DFT results

| Crystal | Case | Functional | Remark | Shift of the electron barrier (doped less clean) [eV] |
|---|---|---|---|---|
| substitutional Zr on the Ti site at the C54-TiSi2(311)/Si(111) interface | areal density 1.3 × 10¹⁴ cm⁻² | HSE06 hybrid DFT | an idealized interface; the same calculation in r2SCAN failed its lab check | 0.00 |
| Cl as an interstitial at the interface of HfSi2(010) on Si(001) | 1.69×10¹⁴ per cm² | HSE06 hybrid DFT | another sort of site lies lower; a lone dopant may differ; an idealized interface; the same calculation in r2SCAN failed its lab check | 0.14 |
| Zn_Ga at the Pt(001)/GaAs(001) interface | areal density 0.78 × 10¹⁴ cm⁻² | r2SCAN meta-GGA | an idealized interface; this method failed its lab check on Si and Ge | 0.17 |
| C in place of Si at the interface of NiSi(100) on Si(111) | 1.3×10¹⁴ per cm² | HSE06 hybrid DFT | another sort of site lies lower; an idealized interface; the same calculation in r2SCAN failed its lab check | 0.09 |
| S in place of Si at the interface of PtSi(001) on Si(001) | 0.84×10¹⁴ per cm² | r2SCAN meta-GGA | another sort of site lies lower; the Fermi level reaches a band edge; an idealized interface; this method failed its lab check | -0.31 |
| Ni_Co at the B-type CoSi2(111)/Si(111) interface | areal density 0.65 × 10¹⁴ cm⁻² | r2SCAN meta-GGA | an idealized interface; this method failed its lab check | -0.03 |
| Pt_Ti at the TiGe2(010)/Ge(001) interface | areal density 1.24 × 10¹⁴ cm⁻² | r2SCAN meta-GGA | another sort of site lies lower; the Fermi level reaches a band edge; an idealized interface; this method failed its lab check | 0.02 |
| P in place of Ge at the interface of NiGe(212) on Ge(001) | 1.55×10¹⁴ per cm² | r2SCAN meta-GGA | the Fermi level reaches a band edge; an idealized interface; this method failed its lab check | -0.01 |
| NiAl(001)/GaAs(001) heterojunction with Si replacing Ga at the interface | areal density 1.56 × 10¹⁴ cm⁻² | HSE06 hybrid DFT | a coarse k-mesh; a lone dopant may differ; an idealized interface; the same calculation in r2SCAN failed its lab check on Si and Ge | -0.45 |
| S in place of Si at the interface of Ti5Si3(10-11) on Si(001) | 1.69×10¹⁴ per cm² | HSE06 hybrid DFT | another sort of site lies lower; a lone dopant may differ; an idealized interface; the same calculation in r2SCAN failed its lab check | 0.03 |
| TiSi(010)/Si(110) interface with N substituted for Si | areal density 0.8 × 10¹⁴ cm⁻² | r2SCAN meta-GGA | another sort of site lies lower; a nearly equal site gives another shift; an idealized interface; this method failed its lab check | 0.21 |
| Zr impurity at the Ni site of the NiSi(001)/Si(001) heterointerface | areal density 1.12 × 10¹⁴ cm⁻² | r2SCAN meta-GGA | another sort of site lies lower; an idealized interface; this method failed its lab check | -0.09 |